First-principles data

- CaLiH3 (Pm-3m): r2SCAN hydrogenic donor ionization energy ED 14.25 meV, effective donor Bohr radius aD 20.8 Å, effective static dielectric constant seen by a point charge 24.3